Computed values

Calculations on an N atom (bonded to 2 C and Al; accepting an H bond from O; one of 3 alike) of intact adsorbed Al(NMe2)3 on α-Al2O3 (0001) (hydroxylated, bridging OH: 15.3 nm⁻²) (θ = 0.73 nm⁻²) with r2SCAN+rVV10 yield a smallest bond length d(N–C) of 1.45 angstrom, a d_max(N–C) of 1.46 angstrom, a N–Al bond length of 1.85 angstrom, a length of the hydrogen bond accepted from oxygen, measured between H and the acceptor of 1.70 angstrom and a z − z(top heavy atom of the adsorbate-free surface) of 2.5 angstrom.